r²SCAN+rVV10//rev-vdW-DF2 predicts that NH$_{2}$ on Ru(0001) with 1.9 Me-amd nm⁻² preadsorbed (1.59 nm² cell, Me-amd: N,N'-dimethylacetamidinate) (remark: the same calculation in rev-vdW-DF2 missed its lab check on clean surfaces; the clean surface's cell may differ in width) has an adsorption energy penalty vs. the clean surface (positive = weaker binding) of 0.26 eV.